Calculations on Al7P2As5 in R3m with GFN1-xTB (tight binding) yield an elastic tensor component C44 of 26.17 GPa, a Hill-averaged Poisson ratio of 0.304, an estimated Vickers hardness (empirical correlation) of 4.624 GPa, a longitudinal acoustic velocity (polycrystalline average) of 5.620 km/s, a polycrystalline transverse sound velocity of 2.982 km/s and a Debye temperature Θ_D from the average sound velocity of 356.6 K.

With PBE+U, we obtain for La3NiO6 in Cmc21 a net spin moment of 0.3 Bohr magnetons per atom.

Calculations on intermetallic RuIr in R-3m, No. 166 (sheared by +2.4% between the [0001] and [1-100] axes) with r²SCAN yield a density of states within about 0.2 eV of the Fermi energy of 0.883 states/eV per atom, a Fermi velocity averaged over the Fermi surface of 7.118 10⁵ m/s, a strain energy per atom of 5.536 meV per atom and a stress in shear of 5.259 GPa.

Calculations on the magnesium zinc oxide MgZnO2 in Pmn21, No. 31 with LDA yield a volume per atom of 12 Å³/atom.

With HSE06@PBE, we obtain for the hafnium zirconium oxide Hf3ZrO8 in P-42m, No. 111 a theoretical E_g^dir of 6.451 eV.

With WC, we obtain for the magnesium zinc selenide Mg3ZnSe4 in P3m1, No. 156 a CBM effective mass of 0.16 mₑ.

With CHGNet 0.3.0 (machine-learned potential), we obtain for the sodium manganese antimonide NaMnSb in P4/nmm, No. 129 ([110] axis strained uniaxially by +1%) a strain energy per atom of 0.226 meV per atom and a uniaxial stress σ (positive in tension) of 0.297 GPa.

Calculations on the barium bismuth tantalum oxide Ba2BiTaO6 in Pmm2, No. 25 (biaxial ε_∥ = +1.5%, (001) plane) with PET-OMAD-S (machine-learned potential) yield a volume per atom of 17 Å³/atom.

With PBE, we obtain for Ge3Sn in P2/m, No. 10 a ρ_calc of 5.193 g/cm3, a mean nearest-neighbor separation of 2.540 Å, a cell parameter a of 6.968 Å, a lattice parameter b of 4.222 Å, a lattice parameter c of 7.318 Å and a lattice parameter β (conventional cell) of 90.11 degrees.

With MACE-MPA-0 (machine-learned potential), we obtain for antiperovskite MgCNi3 ([001] axis strained uniaxially by +1.6%) a strain energy per atom of 2.194 meV per atom and a uniaxial stress σ (positive in tension) of 3.875 GPa.

Calculations on InGa2Al2N5 in R3m with WC (remark: doubtful: it includes the strain energy of another functional's geometry) yield an E_form of -0.9 eV per atom.

Calculations on the cadmium mercury zinc telluride CdHgZn3Te5 in Cm, No. 8 (Cm atomic arrangement with 33% mixed pairs) with PET-OMAD-S (machine-learned potential) yield a volume per atom of 30 Å³/atom.